Within GGA-PBEsol, a CsHClF(010) slab [No. 46] (10.3-Å-thick slab) is found to have a slab thickness d between the centres of the outermost atoms of 8.651 Å and a minimum distance between any two atoms of 1.011 Å.
The neutral Si_Ge defect (site 8 of 9) in Ge3Si [No. 8] (36 atoms/cell) was studied in GFN1-xTB (tight binding), where its computed maximum gap around the Fermi energy equals 0.272 eV and its computed E_gap (HOMO-LUMO) equals 0.272 eV.